Within r2SCAN+rVV10, RbPuSnS3 (P21/m) is found to have a shortest Sn–S bond length of 2.52 angstrom, a shortest Pu–S bond length of 2.75 angstrom and a shortest Rb–S bond length of 3.34 angstrom.